{"formula": "SiH(CH3)3 adsorbed on the Mo(110) surface with 2.3 preadsorbed Cp ligands per nm²", "case": "in-plane cell area 1.75 nm²", "xc": "rev-vdW-DF2", "remark": "an adsorbed state may be short-lived", "shortest interfacial H–Mo bond, adsorbate H to surface Mo [angstrom]": 2.02, "largest C-Si bond length inside the adsorbate [angstrom]": 1.88, "d(Si–H) in the adsorbate [angstrom]": 1.55}